1. wurtzite AlN [P63mc], Hf on Al's site next to Zr on Al's site, charge 0, spin 1, about Cs symmetry, nucleus: N with 3 Al at 1.89 to 1.90 Å, 1 Hf at 2.10 Å and 1 Zr at 2.79 Å, 2.79 Å from the atom with the most spin: PBEsol on HSE06 geometries (remark: the ground state is unsure) isotropic hyperfine parameter A_iso of ¹⁴N -0.12 MHz, dipolar hyperfine coupling T of ¹⁴N (A∥ = A_iso + 2T) -0.57 MHz, ¹⁴N nuclear quadrupole coupling constant -1.08 MHz, local spin population from Voronoi analysis 0.082 electrons
2. wurtzite GaN [P63mc], Co on Ga's site, charge +1, spin 5/2, about C3v symmetry, nucleus: N with 1 Co at 1.90 Å and 3 Ga at 1.99 Å, 1.9 Å from the atom with the most spin: HSE06 hybrid DFT isotropic hyperfine parameter A_iso of ¹⁴N 7.57 MHz, dipolar hyperfine coupling T of ¹⁴N (A∥ = A_iso + 2T) 1.78 MHz, ¹⁴N nuclear quadrupole coupling constant 0.24 MHz, ηQ 0.00, local spin population from Voronoi analysis 0.363 electrons, Ns↑ − Ns↓ in the atom's PAW sphere 0.017 electrons
3. β-Si3N4, Hg atom occupying a Si lattice site, charge 0, spin 1, about Cs symmetry, nucleus: N with 2 Si at 1.73 Å and 1 Hg at 2.16 Å, with the most spin: r2SCAN on HSE06 geometries (remark: in a test radical the isotropic part was over 25% off the all-electron value) isotropic hyperfine parameter A_iso of ¹⁴N 23.4 MHz, dipolar hyperfine coupling T of ¹⁴N (A∥ = A_iso + 2T) 16.8 MHz
4. h-BN [P63/mmc], Be on B's site next to N on B's site, at the measured lattice, charge 0, spin 1/2, about Cs symmetry, nucleus: N with 1 N at 1.34 Å, 1 B at 1.45 Å and 1 Be at 1.59 Å, 1.34 Å from the atom with the most spin: HSE06 hybrid DFT isotropic hyperfine parameter A_iso of ¹⁴N 2.83 MHz, dipolar hyperfine coupling T of ¹⁴N (A∥ = A_iso + 2T) 10.0 MHz, ¹⁴N nuclear quadrupole coupling constant 5.34 MHz, ηQ 0.43, local spin population from Voronoi analysis 0.174 electrons, Ns↑ − Ns↓ in the atom's PAW sphere 0.003 electrons